Simulation summary

Zn3CaS4 [No. 38] by PBE → m_e* 0.21 mₑ
SnSiS4 [No. 115] by PBE+D3(BJ) → m_e* 0.24 mₑ
TlCu2Br3 [Cmcm], on the lattice of CsCu2Br3 by r2SCAN → m_e* 0.52 mₑ
ZnCd3Se4 [No. 156], uniaxial strain ε = +1.5% along [11-20] by PW91 → m_e* 0.07 mₑ